DFT results

crystal & space group & system & theory & remark & result \\
\hline
Sc2Pt2Ga(100) surface & Immm & film thickness 4.2 Å & r2SCAN & - & density of states within about 0.2 eV of the Fermi energy 0.748 states/eV per atom \\
MgGa3(111) surface & Pm-3m & film thickness 9.5 Å & PBEsol & doubtful: the k-mesh, or the interpolation on it, may be too coarse & density of states within about 0.2 eV of the Fermi energy 0.396 states/eV per atom \\
Ti4Ru5Sn(110) surface & P4/mmm & film thickness 8.7 Å & HSE06 & - & density of states within about 0.2 eV of the Fermi energy 0.454 states/eV per atom \\
HfGe2BiO8 & I-4m2 & (100) surface, 3.4 Å film & HSEsol & - & density of states within about 0.2 eV of the Fermi energy 0.107 states/eV per atom \\
Ta3Nb2Fe & Cmmm & - & HSE06 & - & density of states within about 0.2 eV of the Fermi energy 0.928 states/eV per atom; spin polarization near EF 3.50 %; maximum atom-resolved spin moment 2.812 Bohr magnetons \\
Co2PdNi & P-6m2 & - & rMS-RPBEl & - & density of states within about 0.2 eV of the Fermi energy 0.977 states/eV per atom; mean Fermi speed 3.405 10⁵ m/s; spin polarization near EF -68.46 %; maximum atom-resolved spin moment 1.931 Bohr magnetons \\
Zr2Ni2In(110) surface & Cmmm & film thickness 3.8 Å & PBEsol & doubtful & density of states within about 0.2 eV of the Fermi energy 1.384 states/eV per atom \\
Ba2In(100) surface & Pnma & film thickness 15.7 Å & SOGGA & - & density of states within about 0.2 eV of the Fermi energy 1.345 states/eV per atom \\